r2SCAN+rVV10 gives interstitial Ni in As2Se3 [C2/m] a d_NN(Ni–Se) at q = +2 of 2.55 Å, a d_NN(Ni–As) at q = +1 of 2.30 Å and a d_NN(Ni–As) at q = 0 of 2.23 Å.
DD-RSH-CAM predicts that Ni_{i} in 2H-tungsten(IV) selenide (remark: this charge state isn't settled) has a d_NN(Ni–Se) at q = +2 of 2.53 Å, a d_NN(Ni–Se) at q = +1 of 2.30 Å and a d_NN(Ni–Se) at q = 0 of 2.31 Å.
HSE06 predicts that Ni_Mo in free-standing monolayer 2H-MoSe2 (remark: such sites, shapes and spins missed their lab check) has a minimum Ni–Se distance for defect charge +1 of 2.32 Å, a Bader charge of Ni for the defect in charge state +1 of 0.33 e, a minimum Ni–Se distance for defect charge 0 of 2.31 Å, a Bader charge of Ni for the defect in charge state 0 of 0.35 e, a minimum Ni–Se distance for defect charge -1 of 2.52 Å and a Bader charge of Ni for the defect in charge state -1 of 0.61 e.
r2SCAN+rVV10 gives Ni_{Ge} in α-germanium(II) selenide a d_NN(Ni–Se) at q = 0 of 2.34 Å, a nickel displacement from the lattice site in the 0 charge state of 0.42 Å, a d_NN(Ni–Se) at q = -1 of 2.28 Å, a nickel displacement from the lattice site in the -1 charge state of 0.92 Å, a d_NN(Ni–Ge) at q = -2 of 2.22 Å and a nickel displacement from the lattice site in the -2 charge state of 2.89 Å.
DD-RSH-CAM predicts that Ni_{i} in orthorhombic GeAsSe [Pnna, No. 52] has a d_NN(Ni–Se) at q = +2 of 2.47 Å and a d_NN(Ni–As) at q = +1 of 2.40 Å.